First-principles data

Compound & Space group & Functional & Result \\
\hline
LaAsS & P4mm & HSE06 & calculated band gap 0.00 eV \\
RbLi11TaSb3S16 & P2_1, No. 4 & r²SCAN+rVV10 & bulk modulus B0 27 GPa \\
MgCdS2 & Pna2_1, No. 33 & HSE06 & heat of formation -1.18 eV atom⁻¹ \\
LaCo2Al3 & Cmcm, No. 63 & r²SCAN & net magnetic moment μ 0.00 Bohr magnetons per atom \\